DFT results

| Crystal | Symmetry | Case | Functional | Remark | Result |
|---|---|---|---|---|---|
| sinoite (Si₂N₂O) | - | B_{Si}–N_{O} complex, charge-state-specific ground-state geometry | HSE06 | the supercell may bias an open shell's anisotropy; not checked against measurements | hydrostatic strain-induced shift in formation energy for charge state q = 0 at ΔV/V = -1.5% -77 meV; hydrostatic strain-induced shift in formation energy for charge state q = 0 at ΔV/V = +1.5% 84 meV; formation enthalpy change of the defect in charge state 0 with -2% equibiaxial strain in the (001) plane -144 meV; formation enthalpy change of the defect in charge state 0 with +2% equibiaxial strain in the (001) plane 167 meV; ΔE_f (q = 0) at -1% strain under uniaxial stress along [100] -32 meV; ΔE_f (q = 0) at +1% strain under uniaxial stress along [100] 28 meV |
| wurtzite AlN | P63mc | Mg on Al's site next to Zn on Al's site, in its lowest form at each charge | HSE06 | the spin is unsure; not checked against measurements | formation energy relative to the unstrained crystal at -1.5% hydrostatic volume strain, charge +1, Fermi energy at the valence band edge 191 meV; formation energy relative to the unstrained crystal at +1.5% hydrostatic volume strain, charge +1, Fermi energy at the valence band edge -192 meV; strain-induced shift in formation energy under -2% in-plane biaxial strain on (001), q = +1, E_F = E_VBM 281 meV; strain-induced shift in formation energy under +2% in-plane biaxial strain on (001), q = +1, E_F = E_VBM -382 meV; formation enthalpy change of the defect in charge state +1 with uniaxial loading along [100] to -1% strain, preferred orientation, Fermi energy at the valence-band edge 22 meV; formation enthalpy change of the defect in charge state +1 with uniaxial loading along [100] to +1% strain, preferred orientation, Fermi energy at the valence-band edge -85 meV |
| beta-Ga2O3 | C2/m | Ca on Ga's site next to interstitial Ga, in its lowest form at each charge | HSE06 | not checked against measurements | formation energy relative to the unstrained crystal at -1.5% hydrostatic volume strain, charge +2, Fermi energy at the valence band edge 322 meV; formation energy relative to the unstrained crystal at +1.5% hydrostatic volume strain, charge +2, Fermi energy at the valence band edge -326 meV; strain-induced shift in formation energy under -2% in-plane biaxial strain on (001), q = +2, E_F = E_VBM 254 meV; strain-induced shift in formation energy under +2% in-plane biaxial strain on (001), q = +2, E_F = E_VBM -230 meV; strain-induced shift in formation energy for charge state q = +2 with E_F at the valence band maximum, uniaxial stress along [100], ε = -1% 58 meV; strain-induced shift in formation energy for charge state q = +2 with E_F at the valence band maximum, uniaxial stress along [100], ε = +1% -64 meV |
| cubic Y₂O₃ | - | Fe_{Y}, charge-state-specific ground-state geometry | HSE06 | the supercell may bias an open shell's anisotropy; not checked against measurements | formation energy relative to the unstrained crystal at -1.5% hydrostatic volume strain, charge +1, Fermi energy at the valence band edge -207 meV; formation energy relative to the unstrained crystal at +1.5% hydrostatic volume strain, charge +1, Fermi energy at the valence band edge 192 meV; E_f(ε) − E_f(0) for charge state q = +1 with E_F at the VBM, biaxial strain ε = -2% in the (001) plane, most favorable orientation -309 meV; E_f(ε) − E_f(0) for charge state q = +1 with E_F at the VBM, biaxial strain ε = +2% in the (001) plane, most favorable orientation 209 meV; formation enthalpy change of the defect in charge state +1 with uniaxial loading along [110] to -1% strain, preferred orientation, Fermi energy at the valence-band edge -112 meV; formation enthalpy change of the defect in charge state +1 with uniaxial loading along [110] to +1% strain, preferred orientation, Fermi energy at the valence-band edge 20 meV |